Computed values

formula, symmetry, system, theory, remark, result
BaV2TeO8, P2_1/c, "La dopant on a Ba site (La_Ba), optimal growth conditions for forming the defect", r²SCAN with HSE06 band edges, further charges may be stable, formation energy at the VBM for charge state +1 -1.05 eV; formation energy at the VBM for charge state 0 1.59 eV
tetragonal barium tungstate, -, "Sm dopant on a Ba site (SmBa), optimal growth conditions for forming the defect", r²SCAN with HSE06 band edges, further charges may be stable, formation energy at the VBM for charge state 0 1.14 eV
lithium orthogermanate, Cmcm, "Cl dopant on an O site (ClO), 8f site at (0, 0.2, 0.51), most favorable growth conditions for the defect", r²SCAN with HSE06 band edges, -, formation energy at the VBM for charge state +1 -1.28 eV
NaCdAs, Pnma, "Mn dopant on a Cd site (MnCd), optimal growth conditions for forming the defect", r²SCAN with HSE06 band edges, -, formation energy at the VBM for charge state +2 0.97 eV; formation energy at the VBM for charge state 0 0.34 eV
BaPd(PO4)2, C2/m, "Ba on Pd's site, in equilibrium with the phases into which the crystal would decompose", r²SCAN with HSE06 band edges, further charges may be stable, formation energy at the VBM for charge state 0 4.89 eV; formation energy at the VBM for charge state -1 6.07 eV; formation energy at the VBM for charge state -2 7.47 eV
Ba2CaTeO6, Fm-3m, "Ba on the Ca site (BaCa), optimal growth conditions for forming the defect", r²SCAN with HSE06 band edges, further charges may be stable, formation energy at the VBM for charge state +1 0.50 eV; formation energy at the VBM for charge state 0 1.20 eV
Ca3AlN3, P2_1/c, "N interstitial (N_i), optimal growth conditions for forming the defect", r²SCAN with HSE06 band edges, further charges may be stable, formation energy at the VBM for charge state +3 0.53 eV; formation energy at the VBM for charge state +2 1.29 eV
anti-ReO3 copper nitride, -, "interstitial Li atom (Li_i), equilibrated with the crystal's decomposition phases", r²SCAN with HSE06 band edges, "Its formation energy is below zero at every Fermi level, so either the crystal takes up this defect in bulk, or a competing phase that would limit it isn't listed", formation energy at the VBM for charge state +1 -1.13 eV; formation energy at the VBM for charge state 0 -0.29 eV